First-principles data

Formula; Symmetry; Functional; Result
hexagonal La3CSb; P6_3/mmc, no. 194; r²SCAN+rVV10; "unscreened Drude plasma frequency ħω_p 2.58 eV; lowest unscreened intraband plasma energy over electric-field directions 2.46 eV; lowest plasmon energy 11.77 eV; solar-weighted absorptance of an optically thick sample 56 %; T_vis of a 10 nm film 36 %; hyperbolic window width 0.00 eV"
tetragonal Sr2Rh4AuSn3; P-4m2, no. 115; r²SCAN; "unscreened Drude plasma frequency ħω_p 3.14 eV; lowest unscreened intraband plasma energy over electric-field directions 2.32 eV; lowest plasmon energy 12.17 eV; quasi-static Q_LSPR (−ε1/ε2) at 633 nm 0.31; solar-weighted absorptance of an optically thick sample 41 %; T_vis of a 10 nm film 31 %"
orthorhombic Ca4PdCu3; Pmm2, no. 25; r²SCAN; "unscreened Drude plasma frequency ħω_p 4.14 eV; lowest unscreened intraband plasma energy over electric-field directions 2.99 eV; lowest plasmon energy 8.91 eV; quasi-static Q_LSPR (−ε1/ε2) at 633 nm 0.70; solar-weighted absorptance of an optically thick sample 36 %; T_vis of a 10 nm film 41 %"
cubic Zr4Bi3; I-43d, no. 220; r²SCAN; "unscreened Drude plasma frequency ħω_p 2.32 eV; lowest plasmon energy 16.60 eV; solar-weighted absorptance of an optically thick sample 49 %; T_vis of a 10 nm film 31 %; ⟨ε2^inter⟩ (800–2500 nm) 33"
La2Al7; P-3m1; r²SCAN; "unscreened Drude plasma frequency ħω_p 3.93 eV; lowest unscreened intraband plasma energy over electric-field directions 3.02 eV; lowest plasmon energy 13.57 eV; quasi-static Q_LSPR (−ε1/ε2) at 633 nm 0.15; solar-weighted absorptance of an optically thick sample 34 %; T_vis of a 10 nm film 14 %"
tetragonal SrAgSb2; P4/nmm, no. 129; r²SCAN+rVV10; "unscreened Drude plasma frequency ħω_p 4.12 eV; lowest unscreened intraband plasma energy over electric-field directions 2.45 eV; lowest plasmon energy 2.48 eV; width of the transparent window on the high-energy side of the plasmon 0.00 eV; quasi-static Q_LSPR (−ε1/ε2) at 633 nm 1.4; solar-weighted absorptance of an optically thick sample 39 %"
hexagonal ScMoB4; P6/mmm, no. 191; r²SCAN; "unscreened Drude plasma frequency ħω_p 5.71 eV; lowest unscreened intraband plasma energy over electric-field directions 4.89 eV; lowest plasmon energy 22.15 eV; solar-weighted absorptance of an optically thick sample 40 %; T_vis of a 10 nm film 20 %; hyperbolic window width 0.00 eV"
orthorhombic Mg6Ga5Sn; Immm, no. 71; r²SCAN; "unscreened Drude plasma frequency ħω_p 9.28 eV; lowest unscreened intraband plasma energy over electric-field directions 8.50 eV; lowest plasmon energy 13.17 eV; quasi-static Q_LSPR (−ε1/ε2) at 633 nm 0.33; solar-weighted absorptance of an optically thick sample 17 %; T_vis of a 10 nm film 16 %"
Sr3Zn2Bi4; C2/m; r²SCAN+rVV10; "unscreened Drude plasma frequency ħω_p 2.07 eV; lowest unscreened intraband plasma energy over electric-field directions 0.96 eV; lowest plasmon energy 11.53 eV; solar-weighted absorptance of an optically thick sample 60 %; T_vis of a 10 nm film 26 %; hyperbolic window width 0.29 eV"
Y3Cu8Al3; Immm; r²SCAN; "unscreened Drude plasma frequency ħω_p 4.05 eV; lowest unscreened intraband plasma energy over electric-field directions 3.38 eV; lowest plasmon energy 13.49 eV; quasi-static Q_LSPR (−ε1/ε2) at 633 nm 0.83; solar-weighted absorptance of an optically thick sample 32 %; T_vis of a 10 nm film 33 %"
hexagonal TbNi4B; P6/mmm, no. 191; r²SCAN; "unscreened Drude plasma frequency ħω_p 3.66 eV; lowest unscreened intraband plasma energy over electric-field directions 2.87 eV; lowest plasmon energy 12.34 eV; quasi-static Q_LSPR (−ε1/ε2) at 633 nm 0.23; solar-weighted absorptance of an optically thick sample 37 %; T_vis of a 10 nm film 20 %"
cubic MgTiRuIr; F-43m, no. 216; r²SCAN; "unscreened Drude plasma frequency ħω_p 5.40 eV; lowest plasmon energy 9.99 eV; solar-weighted absorptance of an optically thick sample 44 %; T_vis of a 10 nm film 23 %; ⟨ε2^inter⟩ (800–2500 nm) 23"
rhombohedral SrCo2Ga; R-3m, no. 166; r²SCAN; "unscreened Drude plasma frequency ħω_p 4.43 eV; lowest unscreened intraband plasma energy over electric-field directions 0.73 eV; lowest plasmon energy 5.81 eV; quasi-static Q_LSPR (−ε1/ε2) at 633 nm 0.14; solar-weighted absorptance of an optically thick sample 45 %; T_vis of a 10 nm film 37 %"
tetragonal LaNiPtSn2; P4/nmm, no. 129; r²SCAN; "unscreened Drude plasma frequency ħω_p 4.64 eV; lowest unscreened intraband plasma energy over electric-field directions 4.13 eV; lowest plasmon energy 13.11 eV; quasi-static Q_LSPR (−ε1/ε2) at 633 nm 0.28; solar-weighted absorptance of an optically thick sample 44 %; T_vis of a 10 nm film 37 %"
hexagonal Cr2CAs; P6_3/mmc, no. 194; r²SCAN; "unscreened Drude plasma frequency ħω_p 2.93 eV; lowest unscreened intraband plasma energy over electric-field directions 2.80 eV; lowest plasmon energy 21.35 eV; solar-weighted absorptance of an optically thick sample 47 %; T_vis of a 10 nm film 21 %; hyperbolic window width 0.00 eV"
tetragonal ScHfAu2; P4/mmm, no. 123; r²SCAN; "unscreened Drude plasma frequency ħω_p 5.16 eV; lowest unscreened intraband plasma energy over electric-field directions 4.93 eV; lowest plasmon energy 12.55 eV; quasi-static Q_LSPR (−ε1/ε2) at 633 nm 0.35; solar-weighted absorptance of an optically thick sample 43 %; T_vis of a 10 nm film 49 %"